| compound | functional | energy from the start [eV] |
|---|---|---|
| Si: silicon with 1 B and 3 N added, and 3 Si removed, structure 2f87d0 | r²SCAN | -0.89 |
| HfO2: polar orthorhombic HfO2 with 1 Al and 3 H added, and 1 Hf removed, structure 67ee1a | PBEsol | -0.41 |
| SiO2: α-quartz with 1 C, 1 Na and 1 O added, in charge state +1, structure 00f8c6 | PBEsol | -0.12 |
| Al2O3: the α-Al2O3(0001) surface with 2 F and 2 H added, structure 01e59d | PBEsol | 0.28 |
| GaN: GaN with 1 C, 1 O and 1 H added, and 2 Ga and 1 N removed, structure 63786c | PBEsol | -14.36 |
| ZrO2: monoclinic ZrO2 with 3 C and 1 H added, and 2 O removed, in charge state +1, structure 88fd64 | r²SCAN | -6.47 |